DFT results

According to r2SCAN+rVV10 and r2SCAN, Tl3AsSe3 (R3m) has a dominant Raman mode frequency of 244 cm^-1, a percent of the area under the Raman spectrum due to the strongest band of 29, a Raman efficiency (strongest line) of 8000 ×10⁻⁹ per cm per sr, a combined scattering efficiency of all Raman-active modes of 27000 ×10⁻⁹ per cm per sr and a ⟨ε∞⟩ of 10.55.
At the r2SCAN+rVV10 and r2SCAN level, Ga2BaGeSe6 (P1) shows a dominant Raman mode frequency of 187 cm^-1, a percent of the area under the Raman spectrum due to the strongest band of 31, a Raman efficiency (strongest line) of 3600 ×10⁻⁹ per cm per sr, a combined scattering efficiency of all Raman-active modes of 12000 ×10⁻⁹ per cm per sr and a ⟨ε∞⟩ of 6.61.
According to DFT-r2SCAN, ordered Mg0.8Zn0.2O (C2/m) has a dominant Raman mode frequency of 551 cm^-1, a percent of the area under the Raman spectrum due to the strongest band of 20, a Raman efficiency (strongest line) of 4.6 ×10⁻⁹ per cm per sr, a combined scattering efficiency of all Raman-active modes of 23 ×10⁻⁹ per cm per sr and a ⟨ε∞⟩ of 3.28.
According to r2SCAN+rVV10 and r2SCAN, antifluorite K2Se has a dominant Raman mode frequency of 124 cm^-1, a percent of the area under the Raman spectrum due to the strongest band of 100, a Raman efficiency (strongest line) of 2.6 ×10⁻⁹ per cm per sr, a combined scattering efficiency of all Raman-active modes of 2.6 ×10⁻⁹ per cm per sr and a ⟨ε∞⟩ of 3.08.
At the r2SCAN+rVV10 and r2SCAN level, C10H10LiNO3 (C2) shows a dominant Raman mode frequency of 146 cm^-1, a percent of the area under the Raman spectrum due to the strongest band of 10, a Raman efficiency (strongest line) of 210 ×10⁻⁹ per cm per sr, a combined scattering efficiency of all Raman-active modes of 2000 ×10⁻⁹ per cm per sr and a ⟨ε∞⟩ of 2.90.
According to DFT-r2SCAN, ZnAg2SiSe4 (I-4) has a dominant Raman mode frequency of 221 cm^-1, a percent of the area under the Raman spectrum due to the strongest band of 34, a Raman efficiency (strongest line) of 1900 ×10⁻⁹ per cm per sr, a combined scattering efficiency of all Raman-active modes of 5400 ×10⁻⁹ per cm per sr and a ⟨ε∞⟩ of 7.05.
At the DFT-r2SCAN level, α-Li3N shows a dominant Raman mode frequency of 630 cm^-1, a percent of the area under the Raman spectrum due to the strongest band of 100, a Raman efficiency (strongest line) of 44 ×10⁻⁹ per cm per sr, a combined scattering efficiency of all Raman-active modes of 44 ×10⁻⁹ per cm per sr and a ⟨ε∞⟩ of 5.12.
According to DFT-r2SCAN, InN (F-43m) has a dominant Raman mode frequency of 459 cm^-1.
According to DFT-r2SCAN, α-CrCdO4 has a dominant Raman mode frequency of 951 cm^-1, a percent of the area under the Raman spectrum due to the strongest band of 35, a Raman efficiency (strongest line) of 660 ×10⁻⁹ per cm per sr, a combined scattering efficiency of all Raman-active modes of 1900 ×10⁻⁹ per cm per sr and a ⟨ε∞⟩ of 3.87.
At the r2SCAN+rVV10 and r2SCAN level, Hg3Te2Cl2 (I2_13) shows a dominant Raman mode frequency of 142 cm^-1, a percent of the area under the Raman spectrum due to the strongest band of 38, a Raman efficiency (strongest line) of 8700 ×10⁻⁹ per cm per sr, a combined scattering efficiency of all Raman-active modes of 23000 ×10⁻⁹ per cm per sr and a ⟨ε∞⟩ of 6.83.
According to DFT-r2SCAN, CaO3 (Aea2) has a dominant Raman mode frequency of 928 cm^-1, a percent of the area under the Raman spectrum due to the strongest band of 28, a Raman efficiency (strongest line) of 160 ×10⁻⁹ per cm per sr, a combined scattering efficiency of all Raman-active modes of 580 ×10⁻⁹ per cm per sr and a ⟨ε∞⟩ of 3.01.
According to DFT-r2SCAN, Al2S3 (I41/amd) has a dominant Raman mode frequency of 414 cm^-1, a percent of the area under the Raman spectrum due to the strongest band of 30, a Raman efficiency (strongest line) of 150 ×10⁻⁹ per cm per sr, a combined scattering efficiency of all Raman-active modes of 490 ×10⁻⁹ per cm per sr and a ⟨ε∞⟩ of 5.51.
According to DFT-r2SCAN, delafossite AlAgO2 (R-3m) has a dominant Raman mode frequency of 712 cm^-1, a percent of the area under the Raman spectrum due to the strongest band of 95, a Raman efficiency (strongest line) of 530 ×10⁻⁹ per cm per sr, a combined scattering efficiency of all Raman-active modes of 560 ×10⁻⁹ per cm per sr and a ⟨ε∞⟩ of 5.31.
At the DFT-r2SCAN level, Ba3Sc2WO9 (P-3m1) shows a dominant Raman mode frequency of 816 cm^-1, a percent of the area under the Raman spectrum due to the strongest band of 42, a Raman efficiency (strongest line) of 280 ×10⁻⁹ per cm per sr, a combined scattering efficiency of all Raman-active modes of 660 ×10⁻⁹ per cm per sr and a ⟨ε∞⟩ of 4.56.
At the DFT-r2SCAN level, YPS4 (I4_1/acd) shows a dominant Raman mode frequency of 433 cm^-1, a percent of the area under the Raman spectrum due to the strongest band of 36, a Raman efficiency (strongest line) of 1600 ×10⁻⁹ per cm per sr, a combined scattering efficiency of all Raman-active modes of 4300 ×10⁻⁹ per cm per sr and a ⟨ε∞⟩ of 5.47.
According to r2SCAN+rVV10 and r2SCAN, SrTeSe2 (Pmn2_1) has a dominant Raman mode frequency of 167 cm^-1, a percent of the area under the Raman spectrum due to the strongest band of 23, a Raman efficiency (strongest line) of 72000 ×10⁻⁹ per cm per sr, a combined scattering efficiency of all Raman-active modes of 310000 ×10⁻⁹ per cm per sr and a ⟨ε∞⟩ of 9.81.